DFT results

harmonic transition-state theory on optB88-vdW//rev-vdW-DF2 predicts that the reaction SiOC(CH3)(CHC(CH3)(O))* → acac* + Si* on Si-terminated NiSi2(111) (acac: acetylacetonate) (remark: the same calculation in rev-vdW-DF2 missed its lab check on barriers) has a log10 of the forward rate constant in s⁻¹ (200 °C) of 3.3, a log10 of the forward rate constant in s⁻¹ (300 °C) of 5.2, a log10 of the forward rate constant in s⁻¹ (400 °C) of 6.6 and a log10 of the backward rate constant in s⁻¹ (300 °C, per site at unit coverages) of 5.6.
harmonic transition-state theory on RPBE//rev-vdW-DF2 gives the reaction Ru(EtCp)2* + H* → Ru(EtCp)* + EtCpH* on Ru(0001) precovered with 10.1 H per nm² (1.59 nm² cell, EtCpH: 1-ethylcyclopentadiene) (remark: the search may have missed a lower arrangement of the layer; the path may rise further; only an estimate, as no saddle converged; may be too fast, as any rise to the separated fragments isn't counted) a log10 of the forward rate constant in s⁻¹ (200 °C, per site at unit coverages) of -0.1, a log10 of the forward rate constant in s⁻¹ (300 °C, per site at unit coverages) of 2.1 and a log10 of the forward rate constant in s⁻¹ (400 °C, per site at unit coverages) of 3.7.
harmonic transition-state theory on optB88-vdW//rev-vdW-DF2 gives transfer of C$_2$H$_5$ from adsorbed Al(C$_2$H$_5$) to the Al/Ir-terminated IrAl(110) surface, leaving Al* (remark: the same calculation in rev-vdW-DF2 missed its lab check on barriers; a much lower path may exist) a log10 of the forward rate constant in s⁻¹ (200 °C) of -3.9, a log10 of the forward rate constant in s⁻¹ (300 °C) of -1.1, a log10 of the forward rate constant in s⁻¹ (400 °C) of 0.9 and a log10 of the backward rate constant in s⁻¹ (300 °C, per site at unit coverages) of 6.0.
harmonic transition-state theory on RPBE//rev-vdW-DF2 predicts that SiCl$_3$N(CH$_3$)$_2$* dissociation to SiCl$_2$N(CH$_3$)$_2$* + Cl* on the CoSi(100) surface exposing both Co and Si (remark: an adsorbed state has a lower form, perhaps behind a barrier; DFT didn't follow the whole path; the reactant is unbound in this method, so this means little) has a log10 of the forward rate constant in s⁻¹ (200 °C) of 5.8, a log10 of the forward rate constant in s⁻¹ (300 °C) of 6.7 and a log10 of the forward rate constant in s⁻¹ (400 °C) of 7.4.
harmonic transition-state theory on rev-vdW-DF2 predicts that the reaction (CH3)2NNH2* → N(CH3)2* + NH2* on W(110) (remark: this method missed its lab check on barriers) has a log10 of the forward rate constant in s⁻¹ (200 °C) of 11.0, a log10 of the forward rate constant in s⁻¹ (300 °C) of 11.4, a log10 of the forward rate constant in s⁻¹ (400 °C) of 11.7, a log10 of the backward rate constant in s⁻¹ (300 °C, per site at unit coverages) of -10.7 and a log10 of the reaction probability per collision from the gas (300 °C) of 0.0.
harmonic transition-state theory on r2SCAN+rVV10//rev-vdW-DF2 gives Mo(NO)(a) → Mo(a) + NO(a) on the (110) face of molybdenum (remark: the same calculation in rev-vdW-DF2 missed its lab check on barriers; a ligand is bound by another atom than usual) a log10 of the forward rate constant in s⁻¹ (200 °C) of 7.1, a log10 of the forward rate constant in s⁻¹ (300 °C) of 8.2 and a log10 of the forward rate constant in s⁻¹ (400 °C) of 8.9.
harmonic transition-state theory on rev-vdW-DF2 gives NO* + * → N* + O* on Rh(211), with * a surface site (remark: this method missed its lab check on barriers) a log10 of the forward rate constant in s⁻¹ (200 °C) of 6.4, a log10 of the forward rate constant in s⁻¹ (300 °C) of 7.4, a log10 of the forward rate constant in s⁻¹ (400 °C) of 8.1 and a log10 of the backward rate constant in s⁻¹ (300 °C, per site at unit coverages) of -1.2.
harmonic transition-state theory on optB88-vdW//rev-vdW-DF2 predicts that ligand dissociation IrO(acac)* → acac* + IrO* on the (111) facet of Ir (acac: acetylacetonate) (remark: the same calculation in rev-vdW-DF2 missed its lab check on barriers; DFT didn't follow the whole path; the saddle is mainly another motion than the bond's breaking) has a log10 of the forward rate constant in s⁻¹ (200 °C) of 7.0, a log10 of the forward rate constant in s⁻¹ (300 °C) of 8.0, a log10 of the forward rate constant in s⁻¹ (400 °C) of 8.7 and a log10 of the backward rate constant in s⁻¹ (300 °C, per site at unit coverages) of 4.9.